Calculated properties

formula; space group; case; functional; remark; result
InAl7N8; Cm, no. 8; nickel-for-aluminum substitution, chemically ordered alloy, 2a site, 4 N neighbors, mean bond length 1.91 Å; HSE06; -; "nearest-neighbour Ni–N distance, charge state -2 2.00 Å; distance of the Ni atom from the lattice site, charge -2 0.36 Å"
hexagonal indium(III) nitride; -; nickel interstitial defect; HSE06; this charge state isn't settled; nearest-neighbour Ni–N distance, charge state +2 1.97 Å
GaAl7N8; Cm, no. 8; nickel-for-gallium substitution, chemically ordered alloy; r2SCAN; -; "nearest-neighbour Ni–N distance, charge state -1 2.00 Å; distance of the Ni atom from the lattice site, charge -1 0.05 Å; nearest-neighbour Ni–N distance, charge state -2 2.01 Å; distance of the Ni atom from the lattice site, charge -2 0.27 Å"
h-boron nitride; P63/mmc, no. 194; nickel-for-boron substitution; HSE06; -; "nearest-neighbour Ni–N distance, charge state -2 1.92 Å; distance of the Ni atom from the lattice site, charge -2 1.35 Å"